Computed values

With GGA-PBEsol, we obtain for neutral interstitial Cu (Cuᵢ) in Al₂AsGaP₂ (P3m1, No. 156) (24-atom supercell, elemental reference states) an E_form of 1.57 eV. With TPSS, we obtain for the (11-20) surface of Ag2BrI (R3m) (8.9 Å film) an electron affinity of 4.01 eV. With GGA-PBEsol, we obtain for Cd₂SeTe₃Zn₂ (R3m, No. 160) a m_h* (harmonic average over directions) of 0.177 m0. Calculations on a neutral Zr-on-Sc antisite (site 3 of 5) in ScZr (P3m1) (40-atom cell) with rSCAN yield a DOS within ~0.4 eV of E_F of 1.248 states/eV per atom. Calculations on the (112̄0) face of CdSeTeZn (R3m, No. 160) (d_slab = 8.8 Å) with Stillinger-Weber (force field) yield a γ_surf of 0.75 J m⁻². Calculations on Fe substituting for Ru in a sheet of RuOCl2 (under -1% of biaxial strain in its plane, 25% Fe) with LDA+U (remark: doubtful) yield a DOS within ~0.4 eV of E_F of 0.358 states/eV per atom and a spin polarization near the Fermi level of -19.95 %. With GGA-PBEsol, we obtain for the (11-20) surface of NaMoSO (R3m) (7.6 Å film) an average nearest-neighbor distance ⟨d_NN⟩ of 2.131 angstrom, a slab thickness between the outermost nuclei of 7.747 angstrom and a shortest interatomic distance of 1.920 angstrom. Calculations on FeRu₃ (P6₃/mmc, No. 194) with GGA-PBEsol yield an atomic volume of 12.5 Å^3/atom.